Fe₂CoP₆ (P1̄, no. 2), (203̄) surface plane, non-spin-polarized
functional: DFT (r2SCAN)
E_surf: 1.46 J m-2